| crystal | symmetry | case | theory | remark | result |
|---|---|---|---|---|---|
| SiGe | Ama2 | (010) surface, 22.2 Å film, hydrogen-capped | SCAN | - | ionization potential (IP) 4.7 eV |
| rhombohedral S2Se4Sn3 | R3, #146 | 2D sheet, 1 layer | HSE06@PBE | doubtful | E_vac − E_CBM 5.1 eV |
| Ga2CO | P3m1 | (11-20) surface, 6.7 Å film | GGA-PBE | - | ⟨dNN⟩ 1.935 Å; slab thickness d between the centres of the outermost atoms 5.395 Å; smallest interatomic separation 1.902 Å |
| monoclinic AlAsBiIn | Pm, #6 | - | LDA | - | calculated E_gap (HOMO-LUMO) 0.000 eV |